First-principles data

## Si(111), with one Cl on each top Si atom, F atom (bonded to Si of the surface; F-surface Si 1.64 Å) of reacted F2 (split into 2 × F (on Si)), coverage 0.87 per nm²
PBEsol ΔSCF on r2SCAN+rVV10 geometries results
remark: not checked against measurements; other products may be lower
F 1s core-level shift with respect to F bound to another F in gaseous F2: -5.42 eV